Simulation summary

r2SCAN+U, scaled to measurement run on Mg6HfS8 (space group Fm-3m) finished: Mn²⁺ luminescence energy from r2SCAN+U = 1.82 eV
HSE06 with spin-orbit coupling where it matters, at 300 K run on ZnGeAsP (space group #9) finished: valence-band DOS effective mass md* from HSE06 = 0.35 m0
r2SCAN meta-GGA run on Mn2CoGe (space group #44) finished: ρ = 7.65 g cm⁻³, decomposition energy ΔEd (compound minus competing phases) = 92 meV atom⁻¹, cohesive energy of the solid = 3.90 eV/atom, electronic density of states at the Fermi level N(EF) = 0.56 per eV per atom
r2SCAN+rVV10 run on Sc2RuCu (space group P4/mmm), (110) surface finished: surface energy = 1.93 J m⁻²
r2SCAN meta-GGA run on Mn3Sn2Ge (space group #191), interstitial hydrogen atom finished: binding energy of a single interstitial H atom = -0.37 eV, volume occupied by a single inserted H atom = 1.4 Å3, net cell magnetic moment change ΔM for one added H atom = 0.65 μB, decrease in total magnetic moment on adding one H atom = -0.65 μB
r2SCAN meta-GGA run on Co2Ge3Se3 (space group R-3) finished: total magnetic moment per atom = 0.00 Bohr magnetons per atom
r2SCAN+rVV10 run on Hf2CuGa3 (space group Cm) finished: total magnetic moment per atom = 0.00 Bohr magnetons per atom
r2SCAN+rVV10 run on ErAsSe (space group #62) finished: average volume per atom = 21.4 Å³ per atom